First-principles data

We ran r2SCAN meta-GGA on SrCuAlGe2 [I-4m2] and found that its reflectivity at 450 nm is 56 %, its reflectivity at 550 nm is 48 %, its reflectivity at 633 nm is 46 % and its reflectivity at 650 nm is 45 %.

When Ba2LaPd9 [R-3m] is calculated with r2SCAN meta-GGA, the average Ba Bader charge is 1.16 e, the average La Bader charge is 1.71 e and the average Pd Bader charge is -0.45 e.

When InGeTe [R-3m] is calculated with r2SCAN+rVV10, the ratio of bulk to shear moduli (K/G) is 1.56, the longitudinal sound velocity is 3.11 km/s, the speed of sound (transverse waves) is 1.83 km/s, the mean acoustic wave velocity is 2.03 km/s, the Debye temperature is 192 K and the minimum lattice thermal conductivity is 0.38 W/(m·K).

We ran r2SCAN meta-GGA on NaAg2IrCl6 [R-3] and found that its V/N is 23.0 Å^3/atom.

We ran r2SCAN+rVV10 on 3R-molybdenum(IV) selenide and found that its average Mo Bader charge is 1.06 e and its average Se Bader charge is -0.53 e.

When SrCuIn3 [I4mm] is calculated with r2SCAN meta-GGA, the V/N is 24.9 Å^3/atom.

When Ba2LuNpO6 [Fm-3m] is calculated with r2SCAN shifted to the HSE06 gap, the zero-frequency electronic refractive index is 1.99, the optical dielectric constant is 3.98, the index of refraction at 589 nm is 2.03, the Abbe no. is 34, the E_onset (direct absorption, α = 1/μm) is 3.50 eV and the theoretical absorption onset relative to the band gap is 0.48 eV.

We ran r2SCAN+rVV10 on Cs3KTl2Br6 [C2/m] and found that its theoretical energy band gap is 3.86 eV.